DFT results

crystal, space group, case, method, remark, result
YAl3N4, "Cm, no. 8", "In incorporated on the Al sublattice, ordered-alloy cell, site 2a, N coordination number 4, mean interatomic distance to these N atoms 1.96 Å", DFT-HSE06, a charge may not be stable; a lower state may be missing; the host's gap may be too narrow, charge-state transition level (0/2-) referenced to the VBM 3.59 eV; charge-state transition level (0/2-) under the CBM 0.15 eV
HfSiO4 (hafnium(IV) silicate), "I4_1/amd, no. 141", "Al incorporated on the Si sublattice, spin magnetic moments of 2 and 1 μB in charge states +1 and 0, respectively", DFT-HSE06, the same atoms are lower as another defect, charge-state transition level (+/0) referenced to the VBM 0.21 eV; charge-state transition level (+/0) under the CBM 7.04 eV
AlN (aluminium nitride), -, "Ge incorporated on the Al sublattice next to B incorporated on the Al sublattice, global-minimum configuration found for each charge state", DFT-HSE06, its two charges lie on unlike sites or axes; not checked against measurements, charge-state transition level (+/-) referenced to the VBM 4.49 eV; pressure coefficient of the (+1/-1) transition level relative to the valence band maximum 41 meV/GPa; ∂(E_CBM − ε(+1/-1))/∂P 3 meV/GPa
monoclinic zirconium(IV) oxide, "P2_1/c, no. 14", Cr incorporated on the Zr sublattice, DFT-HSE06, less sure for a partly filled d or f shell; the host's gap may be too narrow; this method missed its lab check, charge-state transition level (2+/+) referenced to the VBM 0.50 eV; charge-state transition level (2+/+) under the CBM 4.77 eV; charge-state transition level (+/0) referenced to the VBM 0.95 eV; charge-state transition level (+/0) under the CBM 4.32 eV; charge-state transition level (0/-) referenced to the VBM 1.53 eV; charge-state transition level (0/-) under the CBM 3.73 eV
alpha-germanium(II) selenide, "Pnma, no. 62", Li incorporated on the Ge sublattice, HSE06 + a hydrogenic model with r2SCAN's band mass, not checked against measurements, charge-state transition level (0/-) referenced to the VBM 0.04 eV; charge-state transition level (0/-) under the CBM 1.31 eV
diamond cubic Si, Fd-3m, "B on Si's site next to In on Si's site, in its lowest form at each charge", DFT-r2SCAN, the pair may not be bound, charge-state transition level (-/2-) referenced to the VBM 0.47 eV; pressure coefficient of the (-1/-2) transition level relative to the valence band maximum -6 meV/GPa; ∂(E_CBM − ε(-1/-2))/∂P -12 meV/GPa
monoclinic HfO2, P21/c, "Mn on Hf's site, in its lowest form at each charge", DD-r2SCAN, not checked against measurements, charge-state transition level (-/2-) referenced to the VBM 3.21 eV; pressure coefficient of the (-1/-2) transition level relative to the valence band maximum 33 meV/GPa; ∂(E_CBM − ε(-1/-2))/∂P -25 meV/GPa
MgO (magnesium monoxide), -, "Tc incorporated on the Mg sublattice, global-minimum configuration found for each charge state", DFT-r2SCAN, not checked against measurements, charge-state transition level (2+/+) referenced to the VBM 2.34 eV; pressure coefficient of the (+2/+1) transition level relative to the valence band maximum -15 meV/GPa; ∂(E_CBM − ε(+2/+1))/∂P 76 meV/GPa
4H-carborundum, "P6_3mc, no. 186", "N interstitial, spin magnetic moments of 0 and 1 μB in charge states +1 and 0, respectively", DFT-r2SCAN, this method missed its lab check, charge-state transition level (+/0) referenced to the VBM 0.58 eV; charge-state transition level (+/0) under the CBM 2.03 eV
cubic diamond (carbon), -, "substitutional As atom, global-minimum configuration found for each charge state", DFT-r2SCAN, one charge would lose its carrier to a band, charge-state transition level (+/0) referenced to the VBM 4.42 eV; pressure coefficient of the (+1/0) transition level relative to the valence band maximum 5 meV/GPa; ∂(E_CBM − ε(+1/0))/∂P 0 meV/GPa
Ni-for-W substitution in a freestanding 2H-phase WSe2 monolayer, -, -, r2SCAN+rVV10 with spin–orbit coupling, such values missed their lab check, charge-state transition level (-/2-) referenced to the VBM 1.74 eV; charge-state transition level (-/2-) under the CBM -0.33 eV; (-1/-2) charge transition level relative to the vacuum level -3.35 eV
h-boron nitride, -, P incorporated on the N sublattice, G₀W₀@r2SCAN + r2SCAN+rVV10 relaxation energies, may be too deep; the host's gap may be too narrow; not converged with the cell's size; not checked against measurements, charge-state transition level (0/-) referenced to the VBM 5.43 eV